PBEsol ΔSCF on r²SCAN+rVV10 geometries predicts that an F atom (in F4Mo; bonded to Mo; one of 3 alike) of reacted MoF6 (split into F4Mo (on Al and O) and 2 × F (on Al)) on clean α-Al2O3(0001) (surface concentration Γ = 0.73 nm⁻²) (remark: its lab check passed, but had no case like this; other products may be lower; less sure, as electrons probably drifted into a level that the hole pulls down) has a binding energy E_b of the fluorine 1s level with respect to the vacuum level of the surface without adsorbates (calibrated to one measured line) of 690.06 eV. rev-vdW-DF2 gives one In atom filling a single Cu vacancy 1.0 Å beneath the Al-terminated (001) facet of CuAl2 (θ) (In displaced from the lattice site after relaxation) (remark: this method missed its lab check on pure metals) an E_subst for In replacing Cu, with μ(In) = E(InH3, gas) − (3/2)E(H2, gas) and μ(Cu) = E(solid Cu) per atom of -1.36 eV and a segregation energy relative to the equivalent site 3.5 Å below the surface (negative if this site is favored) of -1.15 eV. RPBE on rescaled r²SCAN geometries gives a self-supporting film (orientation (111), thickness 3.1 nm) of copper (Cu) (Fm-3m, cubic) (15 atomic layers thick, top surface covered by an ordered fluorine overlayer at 9 atoms nm⁻²) (remark: this method missed its lab check on elements' work functions) a WF (avg. of top and bottom faces) of 5.52 eV. transition-state theory on rev-vdW-DF2//r²SCAN+rVV10 gives the reaction Ru(chd)(CO)3 → C9H7O3Ru* + H* (by C-H scission; Ru(chd)(CO)3 = tricarbonyl(1,3-cyclohexadiene)ruthenium) at a full inhibitor layer of (dimethylamino)trimethylsilane (bound by SiMe3(NMe2) → SiC5H14N* + ½ H2; 1.9 per nm²) on Ru(0001) (clean surface) (in-plane cell area 1.57 nm², pressure of the gas 10 Pa) (remark: not checked against measurements; from a constrained structure, not a true saddle; the inhibitors move aside, over an unknown barrier; the top may be a constrained point on the way into the layer; with estimated vibrations) a log10 of net reaction events per site per second at 150 °C, disregarding competing reactions of -13.1, a log10 of net reaction events per site per second at 250 °C, disregarding competing reactions of -11.0 and a log10 of net reaction events per site per second at 350 °C, disregarding competing reactions of -9.6. LAK on r²SCAN geometries gives an O atom (bonded to 1 In and 2 Ga; 2.35 Å from the defect) at an O vacancy holding one H (charge -1; as H on metal; the missing O was bonded to 1 In and 2 Ga; nearest metals Ga at 1.6 Å, Ga at 2.2 Å, In at 2.5 Å, Ga at 2.7 Å and Ga at 3.5 Å) in amorphous In-Ga-Zn-O (In:Ga:Zn = 2:3:1) (remark: such values missed their lab check; a learned potential made the glass; it may ionize in a larger cell; metals trap two of the electrons, and in HSE06 such forms are almost never as stable as charge +1) a nuclear quadrupole coupling constant C_Q of ¹⁷O of 5.21 MHz. r2SCAN gives the (211) surface of Mo (Im-3m) (15.4 Å slab, relaxed in the 1×1 cell, cut between atomic planes 1.29 Å apart, for the outermost Mo atom) a z − z_bulk (z along the outward surface normal) of -0.18 angstrom, a lateral atomic relaxation from the bulk-truncated position of 0.05 angstrom, a Bader charge of -0.15 e and a closest Mo–Mo separation of 2.506 angstrom. LAK with a full core hole on r²SCAN geometries predicts that an O atom (neighbours Zn at 1.94 Å (which has 4 O), Zn at 2.04 Å (4 O), In at 2.16 Å (5 O), In at 2.17 Å (6 O); 3.98 Å from the defect) at an O vacancy (charge 0; the missing O was bonded to 1 In, 1 Ga and 1 Zn; nearest metals Zn at 1.6 Å, Ga at 1.9 Å, In at 1.9 Å, Ga at 2.6 Å and Ga at 3.0 Å) in non-crystalline InGaZnO4 (broadening = 1 eV, energy calibrated to expt. ZnO peak) (remark: such values missed their lab check; a learned potential made the glass) has an O K-edge absorption onset at a cross section of 0.25 Mb of 531.56 eV, an E_centroid (O K-edge XAS, 528–548 eV) of 538.70 eV, an oxygen K-edge absorption peak energy (1st of 3 peaks) of 533.6 eV, an O K-edge XAS peak position (peak 2 of 3) of 537.5 eV and an oxygen K-edge NEXAFS peak position (3rd peak out of 3) of 542.2 eV. HSE06 predicts that the O–P complex (O_{i}–P_{Si}) in alpha-quartz silicon(IV) oxide (P3_221, trigonal) (charge 0, spin 1/2, about C2 symmetry, nucleus: Si with 4 O at 1.61 to 1.62 Å, 3.26 Å from the atom with the most spin, mean of 2 alike) (remark: the isotropic part lacks core polarization) has a ²⁹Si principal hyperfine coupling constant (smallest in magnitude) of 0.33 MHz, an intermediate-magnitude principal value of the ²⁹Si hyperfine tensor of 0.35 MHz and a silicon-29 hyperfine interaction along the principal axis of strongest coupling of -0.76 MHz. PBEsol on HSE06 geometries gives a vacancy of Y in cubic Y2O3 (Ia-3) (charge +2, spin 3/2, on the Y site with 6 O at a mean 2.28 Å, about C2 symmetry, nucleus: Y with 6 O at 2.23 to 2.32 Å, 2.28 Å from the atom with the most spin, mean of 2 alike) (remark: the state is in doubt; the ground state is unsure; the isotropic part lacks core polarization) an isotropic hyperfine constant a of yttrium-89 of 1.65 MHz and an anisotropic ⁸⁹Y hyperfine parameter b (A∥ = a + 2b) of -0.29 MHz. harmonic transition-state theory on r²SCAN+rVV10//rev-vdW-DF2 predicts that the dissociation of adsorbed N(CH3)2 into adsorbed CH3NCH2 and H on the Al/Ni-terminated NiAl(110) surface (remark: the same calculation in rev-vdW-DF2 missed its lab check on barriers) has a 200 °C forward rate constant, log10(k/s⁻¹) of 6.2, a 300 °C forward rate constant, log10(k/s⁻¹) of 7.3, a 400 °C forward rate constant, log10(k/s⁻¹) of 8.1 and a common logarithm of the rate constant of the back reaction in s⁻¹ per site, at 300 °C and unit coverages of 6.9. r²SCAN ΔSCF on HSE06 geometries predicts that a Si atom (bonded to 3 Si at 2.35 to 2.49 Å; 2.0 Å from the defect's centre; 7.8 Å into the Si from the interface) at a Si vacancy (charge 0; 8.8 Å into the Si from the interface) in a stack of SiO2 on Si(001) (model 3) (remark: atoms' shifts narrowly missed their lab check; one small model of the interface; the frozen core made Si's shifts 12% too large in test molecules; not converged with the cell's size) has a Si 2p CLS vs. the same atom with the defect absent of -0.04 eV. r²SCAN+rVV10 gives a free-standing (111) film of 8 cation layers cut from polar orthorhombic (Pca21) HfO2 (polar axis c, with 4 H2O taken up on each face per 45 Å² cell) (remark: the same calculation in HSE06 missed its lab check; some molecules are loosely bound and turn easily; sensitive to the arrangement of H; the k-mesh can miss a band edge) a bulk-referenced IP on the positive side of the polarization of 4.28 eV and a bulk-referenced IP on the negative side of the polarization of 7.46 eV. HSE06 gives an O vacancy with added 2 F near the interface of amorphous Al2O3 on amorphous InGaZn4O7 (0.7 Å into the amorphous Al2O3 from interface 1) (remark: one site in one model; includes a wider rearrangement of the stack; a lower structure may be missing; not checked against measurements) a BE (positive if bound) vs. 2 separate interstitial F 3.7 Å into a-Al2O3, E_F set at the a-InGaZn4O7 VBM of 0.77 eV, an E_b (positive = bound) vs. 2 isolated interstitial F atoms 3.7 Å into a-Al2O3, E_F at midgap of a-InGaZn4O7 of 1.91 eV and an E_bind (>0 if bound) with respect to 2 separate F_i at 3.7 Å inside a-Al2O3, E_F at the a-InGaZn4O7 conduction-band minimum of 1.91 eV. r²SCAN+rVV10//rev-vdW-DF2 gives the CH2C* + O* → CHC* + OH* step on the (111) surface of Ir (remark: not checked against measurements) a ΔE_rxn (species adsorbed separately) of 0.87 eV. transition-state theory on rev-vdW-DF2//r²SCAN+rVV10 gives the reaction RuO4 → RuO4* (in which the surface's Si-N bond parts) at a full inhibitor layer of butylamine (bound by BuNH2 → C4H11N*; 1.7 per nm²), less one molecule per cell, on NH2/NH-terminated amorphous Si3N4 (4.3 NH2/nm², 4.3 NH/nm²) (in-plane cell area 1.16 nm², pressure of the gas 10 Pa) (remark: not checked against measurements; a lower path may exist; from a constrained structure, not a true saddle; its edge-sharing tetrahedra may be unusually reactive; one patch of a glass that a learned potential made; other bonds change too; the adsorbed precursor is ionized, so this holds only at about one per cell; the slab has a lower form; with estimated vibrations) a log10 of net reaction events per site per second at 150 °C, disregarding competing reactions of -20.2, a log10 of net reaction events per site per second at 250 °C, disregarding competing reactions of -16.2 and a log10 of net reaction events per site per second at 350 °C, disregarding competing reactions of -13.4. PBEsol on HSE06 geometries gives a B-on-Mg substitution (BMg) in magnesium monoxide (MgO) (charge 0, spin 1/2, about C3v symmetry, nucleus: O with 6 Mg at 2.09 to 2.12 Å, 2.99 Å from the atom with the most spin) a ¹⁷O hyperfine coupling (A_xx + A_yy + A_zz)/3 of -16.6 MHz, a uniaxial hyperfine constant b of the oxygen-17 nucleus (A∥ = a + 2b) of -0.34 MHz, a nuclear quadrupole coupling constant of ¹⁷O of 0.42 MHz and a spin density integrated over the atom's Voronoi cell of 0.004 electrons.